compound, case, theory, remark, stable charge q between the valence and conduction band edges of a-InGaZnO4 [e]
vacant O site near the boundary between non-crystalline HfO2 and non-crystalline InGaZnO4, "at a depth of 4.3 Å in amorphous HfO2 from interface 1, 3-fold coordinated by Hf", r2SCAN, one site in one model; shallow levels aren't counted; a nearby site is lower; a lower state of another sort isn't counted; includes a wider rearrangement of the stack; a lower structure may be missing, 2
V_O + F near the interface of a-SiO2 on a-InGaZnO4 (model 2), "a-InGaZnO4 side of interface 2, d = 1.3 Å", HSE06, one site in one model; shallow levels aren't counted, 1
an O vacancy with added Cl near the interface of amorphous Al2O3 on amorphous InGaZnO4, 2.4 Å into the amorphous InGaZnO4 from interface 1, HISS, one site in one model; shallow levels aren't counted, 1